Simulation summary

Task: estimate the r2SCAN+rVV10 result for a C atom (in a molecule with no bond to the surface; bonded to H, O and 2 C) of intact adsorbed iPrOH on α-cristobalite SiO2(101) with 2.4 OSiMe3 and 2.4 OH per nm² (coverage 0.61 per nm²) (remark: one of several forms of this termination).
Answer: bond length C-H 1.10 Å, bond length C-O 1.44 Å, shortest bond length C-C 1.51 Å, longest bond length C-C 1.52 Å and height above the adsorbate-free surface's top heavy atom -0.9 Å